bare β-Si3N4(0001), surface Si atom (bonded to 3 N, and to I of the adsorbate; 0.2 Å below the adsorbate-free surface's top heavy atom) beside reacted SiH2I2 (split into H2ISi (on N and Si) and I (on Si)), coverage 0.67 per nm² / PBEsol ΔSCF on r2SCAN+rVV10 geometries (remark: its lab check passed, but had no case like this; the surface is metastable, as it has a lower form; other products may be lower) / core-level Si 2p3/2 binding energy (from the vacuum level of the adsorbate-free surface, calibrated to one measured line): 107.55 eV / core-level Si 2p3/2 binding-energy shift (relative to the substrate's own line): 0.82 eV
bare Si(111), with adatoms and rest atoms (2×2), surface Si atom (bonded to 3 Si, and to C of the adsorbate; 1.1 Å below the adsorbate-free surface's top heavy atom) beside reacted AlMe3 (split into C2H6Al (on Si) and CH3 (on Si)), coverage 0.65 per nm² / HSE06 ΔSCF on r2SCAN+rVV10 geometries (remark: its lab check passed, but had no case like this; the real surface's full reconstruction is left out; other products may be lower) / core-level Si 2p3/2 binding energy (from the vacuum level of the adsorbate-free surface, calibrated to one measured line): 104.16 eV / core-level Si 2p3/2 binding-energy shift (relative to the substrate's own line): 0.05 eV